We ran LDA on Li₅TiNAs₂ (P4/mmm) and found that its average volume per atom is 13.0 Å3/atom.
When Sn4ZnTe5 (I4/mmm) is calculated with r2SCAN, the average volume per atom is 30.8 Å3/atom.
When MoGeC₂ (P3m1) is calculated with LDA, the computed energy band gap is 0.00 eV.
When antiperovskite Na₃OI is calculated with PBE, the average volume per atom is 21.3 Å3/atom.
We ran r2SCAN on CsLi3S2 (P-3m1) (+2% biaxial strain in the (0001) plane, other dimensions held) and found that its ⟨d_NN⟩ is 2.513 Å, its distance from sulfur to the closest atom in its first coordination shell is 2.231 Å and its longest S–X distance (X = first-shell neighbor) is 2.231 Å.
We ran PBEsol on PbSi₅C₆ (P31m) and found that its enthalpy of formation is 0.07 eV/atom.
When the cesium rubidium fluoride CsRbF₂ (P4/mmm) is calculated with PBE, the static k value is 10.8.
We ran PBE+D3(BJ) on WMoSe₂Te₂ (Imm2) (+1% uniaxial strain along [001]) and found that its average volume per atom is 22.2 Å3/atom.
We ran PET-OMat-S (machine-learned potential) on YIn2AlN4 (Pmm2) and found that its enthalpy of formation is -0.47 eV/atom.
We ran GFN1-xTB (tight binding) on SnSi₄Ge₅ (R3m) (-1.5% biaxial strain in the (0001) plane) and found that its average volume per atom is 23.5 Å3/atom.
When TiSiO₄ (Cmmm) is calculated with HSE06, the computed energy band gap is 2.68 eV.
When the strontium tin oxide SrSnO₂ (Cmc2₁) is calculated with PBE (remark: doubtful: it includes the strain energy of another functional's geometry), the enthalpy of formation is -1.89 eV/atom.